DFT results

## low-density amorphous structure of InGaZnO4 at 4.75 grams per cubic centimetre, O atom (of a hydroxyl; neighbours Ga at 2.05 Å (which has 5 O), Zn at 2.15 Å (4 O), In at 2.33 Å (5 O); H at 0.972 Å; 0.97 Å from the defect) at interstitial H (charge +1; as a hydroxyl; nearest metals Ga at 2.4 Å, Zn at 2.6 Å, In at 2.7 Å, Ga at 3.2 Å and Zn at 3.3 Å), convolved with a 1 eV broadening function, energies calibrated on the observed peak of ZnO
LAK with a full core hole on r2SCAN geometries results
remark: such values missed their lab check; a learned potential made the glass; includes a lasting rearrangement of the glass
leading-edge position of the O K-edge XAS at σ_abs = 0.25 Mb: 533.47 eV
absorption-weighted mean photon energy ⟨E⟩ at the O K edge from 528 to 548 eV: 539.02 eV
position of the 1st of 2 absorption peaks at the O K edge: 536.2 eV
absorption peak position E_peak at the O K edge (peak 2 of 2): 539.2 eV

## amorphous indium gallium oxide with an atomic In:Ga ratio of 1:2, O atom (neighbours Ga at 1.86 Å (which has 4 O), Ga at 1.95 Å (5 O), In at 2.13 Å (6 O)), non-defective cell, melt-quench realization 3, spectrum broadened by 1 eV, photon energies calibrated using the experimental ZnO peak
LAK with a full core hole on r2SCAN geometries results
remark: such values missed their lab check; a learned potential made the glass
leading-edge position of the O K-edge XAS at σ_abs = 0.25 Mb: 532.03 eV
absorption-weighted mean photon energy ⟨E⟩ at the O K edge from 528 to 548 eV: 539.10 eV
position of the 1st of 5 absorption peaks at the O K edge: 533.6 eV
absorption peak position E_peak at the O K edge (peak 2 of 5): 536.8 eV
O K-edge absorption peak energy (3rd of 5 peaks): 541.1 eV
E_peak (O K-edge XAS, peak 4 of 5): 544.5 eV